transition-state theory on rev-vdW-DF2//r2SCAN+rVV10 run on a-Al2O3 surface covered with fluorine at 7.2 atoms/nm², reaction [C6H6N]H* + Hf(NMe2)4 → [C6H6N]Hf(NMe2)3* + HNMe2 (Hf(NMe2)4 = tetrakis(dimethylamido)hafnium) at a full inhibitor layer of aniline (bound by aniline → aniline*; 0.9 per nm²), 1.11 nm² cell, gas at 10 Pa (remark: not checked against measurements; one patch of a glass that a learned potential made; the slab has a lower form; with estimated vibrations) finished: Arrhenius activation energy for product desorption into the gas phase at 250 °C = 0.82 eV, log10 k in s⁻¹ for the product desorption step at 250 °C = 8.4
transition-state theory on optB88-vdW//r2SCAN+rVV10 run on disordered RuO2 layer on Ru(0001), with 3.8 OH per nm² (a model of ruthenium's native oxide), reaction C5H7O2* + H2O → Hacac + OH* at a full inhibitor layer of acetylacetone (enol) (bound by Hacac + OH* → C5H7O2* + H2O; 2.5 per nm²), 1.57 nm² cell, gas at 10 Pa (remark: r2SCAN+rVV10 missed its lab check on layers' densities and losses; a higher saddle may lie on the way; an unconfirmed saddle; its electronic state is in doubt; one patch of a glass that a learned potential made; the saddle covers only an earlier part of the step) finished: Arrhenius Ea of the reaction from the adsorbed state at 250 °C = 1.12 eV, log10 k_fwd (k_fwd in s⁻¹, adsorbed reactant) at 250 °C = 2.8, log10 of the probability of reaction per gas-surface collision at 250 °C = -5.2
transition-state theory on r2SCAN+rVV10 run on amorphous SiO2 with 4.1 OH/nm², bis(cyclopentadienyl)nickel adsorbed, 1.45 nm² cell (remark: not checked against measurements; one patch of a glass that a learned potential made; the slab has a lower form) finished: Arrhenius activation energy of molecular desorption at 250 °C = 0.73 eV, log10 of the desorption prefactor of the molecularly adsorbed species in s⁻¹ at 250 °C = 16.3, log10(k_des/s⁻¹) for molecular desorption at 150 °C = 7.5, log10(k_des/s⁻¹) for molecular desorption at 250 °C = 9.2, log10(k_des/s⁻¹) for molecular desorption at 350 °C = 10.3, log10(k_des/s⁻¹) for molecular desorption at 450 °C = 11.1
transition-state theory on rev-vdW-DF2//r2SCAN+rVV10 run on bare Ru(0001), reaction HfCl4 → HfCl3* + Cl* at a full inhibitor layer of (dimethylamino)dimethyl(3,3,3-trifluoropropyl)silane (bound by SiMe2(C2H4CF3)(NMe2) → SiC7H15NF3* + ½ H2; 1.9 per nm²), less one molecule per cell,, 1.57 nm² cell, gas at 10 Pa (remark: not checked against measurements; an unconfirmed saddle; the inhibitors move aside, over an unknown barrier; the product can fall back, so it assumes a further step that takes 1 s; with estimated vibrations) finished: log10 of the net turnover frequency in s⁻¹ at 150 °C, neglecting competing reactions = -0.4, log10 of the net turnover frequency in s⁻¹ at 250 °C, neglecting competing reactions = -0.2, log10 of the net turnover frequency in s⁻¹ at 350 °C, neglecting competing reactions = -0.1
transition-state theory on optB88-vdW//r2SCAN+rVV10 (no better than guessing on published processes) run on clean W(110) vs. a-Si3N4, σ(NH2) = 4.3 nm⁻², σ(NH) = 4.3 nm⁻², initial uptake of triisobutylaluminium with no inhibitor, precursor at 10 Pa (remark: r2SCAN+rVV10 missed its lab check on sticking probabilities; first steps on ideal surfaces, not a film's selectivity; one patch of a glass that a learned potential made; the slab has a lower form; this approach missed its lab check on selectivity; uptake on Si3N4 is rough; uptake on W(110) may be too high) finished: log10[uptake rate on W(110) / uptake rate on Si3N4] at 150 °C = 0.0, log10[uptake rate on W(110) / uptake rate on Si3N4] at 250 °C = 0.9
r2SCAN+rVV10 run on Co (0001), bare, reaction RuCp2 → C10H9Ru* + H* (by C-H scission; RuCp2 = bis(cyclopentadienyl)ruthenium), 0.84 nm² cell finished: C–H separation at the saddle point for the bond that breaks = 1.44 Å, lower bound on the imaginary frequency of the transition state = 816 cm^-1, zero-point energy correction to the transition-state energy relative to the separated reactants = -0.29 eV
transition-state theory on HSE06-D3(BJ)//r2SCAN+rVV10 run on amorphous HfO2 with 6.7 OH/nm², (cyclopentadienyl)tris(dimethylamido)zirconium adsorbed on a full inhibitor layer of butanethiol (bound by BuSH + OH* → C4H9S* + H2O; 3.3 per nm²), less one molecule per cell,, 1.19 nm² cell, gas at 10 Pa (remark: not checked against measurements; one patch of a glass that a learned potential made; with estimated vibrations) finished: log10 of the equilibrium fractional coverage by the intact molecule at 250 °C, ignoring reactions = -5.6
rev-vdW-DF2//r2SCAN+rVV10 run on clean C54-TiSi2(001) surface, methoxo(methyl)bis(methylcyclopentadienyl)hafnium adsorbed, 1.57 nm² cell (remark: not checked against measurements; a lower, reacted state exists; the slab has a lower form) finished: E_ads of the molecule (negative = bound) = -1.71 eV
transition-state theory on HSE06-D3(BJ)//r2SCAN+rVV10 run on amorphous InGaZnO4 with 6.9 OH/nm², reaction Hf(NEtMe)4 → Hf(NEtMe)3* + NEtMe* (Hf(NEtMe)4 = tetrakis(ethylmethylamido)hafnium), 2.33 nm² cell, gas at 10 Pa (remark: r2SCAN+rVV10 missed its lab check on sticking probabilities; a higher saddle may lie on the way; a lower path may exist; includes a rearrangement of the surface; one patch of a glass that a learned potential made; the adsorbed molecule has a nearly broken bond; the product can fall back, so it assumes a further step that takes 1 s; the slab has a lower form; with estimated vibrations) finished: log10 of the net turnover frequency in s⁻¹ at 150 °C, neglecting competing reactions = -9.1, log10 of the net turnover frequency in s⁻¹ at 250 °C, neglecting competing reactions = -7.4, log10 of the net turnover frequency in s⁻¹ at 350 °C, neglecting competing reactions = -6.3, log10 of the net turnover frequency in s⁻¹ at 450 °C, neglecting competing reactions = -6.9
optB88-vdW//r2SCAN+rVV10 run on clean (100)-oriented TiN surface, reaction Y(MeCp)3 → C18H20Y* + H* (by C-H scission, on the surface's metal atoms; Y(MeCp)3 = tris(methylcyclopentadienyl)yttrium), 1.16 nm² cell (remark: r2SCAN+rVV10 missed its lab check on barriers) finished: energy barrier with respect to the adsorbed state = 1.11 eV, ΔETS (vs. separated reactants) = -0.06 eV
transition-state theory on rev-vdW-DF2//r2SCAN+rVV10 run on bare Cu(111), (2,4-dimethylpentadienyl)(ethylcyclopentadienyl)ruthenium adsorbed on a full inhibitor layer of acetic acid (bound by AcOH → C2H3O2* + ½ H2; 6.7 per nm²), 1.48 nm² cell, gas at 10 Pa (remark: not checked against measurements; with estimated vibrations) finished: log10 of the equilibrium fractional coverage by the intact molecule at 250 °C, ignoring reactions = -12.2
transition-state theory on optB88-vdW//r2SCAN+rVV10 run on Mo (110), bare, reaction Mo(CO)6 → Mo(CO)5* + CO* at a full inhibitor layer of acetic acid (bound by AcOH → C2H3O* + O* + ½ H2; 3.9 per nm²), less one molecule per cell,, 1.54 nm² cell, gas at 10 Pa (remark: not checked against measurements; from a constrained structure, not a true saddle; no saddle was found; with estimated vibrations) finished: log₁₀ of the forward reaction rate per surface site (s⁻¹) at 250 °C, back reaction ignored = 4.2
r2SCAN+rVV10 run on model native oxide of Mo: a-MoO3, 4.1 OH nm⁻², reaction Ru(cymene)(chd) → C16H21Ru* + H* (by C-H scission; Ru(cymene)(chd) = (1,3-cyclohexadiene)(p-cymene)ruthenium), 1.46 nm² cell (remark: not checked against measurements; its electronic state is in doubt; one patch of a glass that a learned potential made) finished: reaction energy to the adsorbed products relative to the separated reactants (annealed surface) = -1.82 eV
transition-state theory on rev-vdW-DF2//r2SCAN+rVV10 run on wurtzite CoO(0001) with 5.7 bridging OH per nm² (a model of cobalt's native oxide), reaction O-H* + Ru(tmm)(CO)3 → O-Ru(CO)3(tmm·H)* (Ru(tmm)(CO)3 = tricarbonyl(trimethylenemethane)ruthenium) at a full inhibitor layer of 3-hexyne (bound by hexyne + H* → C6H11*; 2.8 per nm²), less one molecule per cell,, 1.40 nm² cell, gas at 10 Pa (remark: not checked against measurements; the product can fall back, so it assumes a further step that takes 1 s; this method nearly closes the oxide's gap; with estimated vibrations) finished: log10 of the net turnover frequency in s⁻¹ at 150 °C, neglecting competing reactions = -18.1, log10 of the net turnover frequency in s⁻¹ at 250 °C, neglecting competing reactions = -17.2, log10 of the net turnover frequency in s⁻¹ at 350 °C, neglecting competing reactions = -16.7
transition-state theory on r2SCAN+rVV10 run on Ta (110), bare, bis(ethylcyclopentadienyl)ruthenium adsorbed on a full inhibitor layer of aniline (bound by aniline → C6H6N* + ½ H2; 2.4 per nm²), less one molecule per cell,, 1.23 nm² cell (remark: not checked against measurements; with estimated vibrations) finished: Arrhenius activation energy of molecular desorption at 250 °C = 2.67 eV, log10 of the desorption prefactor of the molecularly adsorbed species in s⁻¹ at 250 °C = 18.0, log10(k_des/s⁻¹) for molecular desorption at 150 °C = -13.9, log10(k_des/s⁻¹) for molecular desorption at 250 °C = -7.8, log10(k_des/s⁻¹) for molecular desorption at 350 °C = -3.7
transition-state theory on rev-vdW-DF2//r2SCAN+rVV10 run on bare W(110), reaction Hf(NMe2)4 → Hf(NMe2)3* + NMe2* (Hf(NMe2)4 = tetrakis(dimethylamido)hafnium) at a full inhibitor layer of pinacolborane (bound by HBpin → BC6H12O2* + ½ H2; 2.7 per nm²), 1.48 nm² cell, gas at 10 Pa (remark: not checked against measurements; from a constrained structure, not a true saddle; the inhibitors move aside, over an unknown barrier; with estimated vibrations) finished: log10 k_fwd (k_fwd in s⁻¹, adsorbed reactant) at 250 °C = -39.0